First-principles data

1. monoclinic gallium(III) sulfide, substitutional As on the S site (As_S) (site 1 of 3), substitution level 1/24: mTASK net spin magnetization integrated over the cell 1 μB, maximum spin magnetic moment on a single atom 0.437 μB
2. ZnP₂O₄H₄ [Pmma, no. 51]: HISS calculated largest energy gap near the Fermi level 6.606 eV, calculated energy separation between the highest filled and lowest empty states 6.606 eV
3. ZrNb3C2N2 [P4/mmm], (110) surface, 8.9 Å film: r²SCAN E_vac − EF 3.04 eV
4. Sc₂AgGa [Fm3̄m, no. 225], substitutional Pb on the Ga site (Pb_Ga), substitution level 1/8: r²SCAN ΔE_sub 0.43 eV
5. CsLa₂CuSe₄ [Cmcm, no. 63], substitutional Sb on the Se site (Sb_Se) (next to 1 Cu), substitution level 1/16: r²SCAN length of lattice vector a 4.339 angstrom, lattice parameter b 15.28 angstrom, unit-cell parameter c 14.92 angstrom, d_avg (doped site to nearest atom) 2.530 angstrom, volumetric strain based on volume per atom 1.312 %
6. Co₅Si₃ [Cmmm, no. 65]: r²SCAN magnetic moment per atom 0.17 μB/atom
7. Pd₄Ge₄Se₃S [P1, no. 1]: LDA (remark: doubtful: it includes the strain energy of another functional's geometry) mixing enthalpy with respect to Pca21 PdGeS and Pca21 PdGeSe 8.887 meV/atom
8. Sr₂IrPtGa₄ [Pm, no. 6]: r²SCAN length of lattice vector a 4.159 angstrom, lattice parameter b 7.369 angstrom, unit-cell parameter c 6.001 angstrom, crystallographic density Dx 8.094 g/cm^3, mean NN distance 2.692 angstrom, average distance between Pt and its 6 nearest neighbours 2.594 angstrom